Calculated properties

Task: estimate the r2SCAN meta-GGA result for orthorhombic perovskite FeO3Sm (remark: 4f moments left out).
Answer: net moment 0.00 μB/atom
In experiments on it, the saturation moment per atom is 0.0082 μB (orthoferrite, in a saturating field, weak ferromagnetic moment of canted antiferromagnet).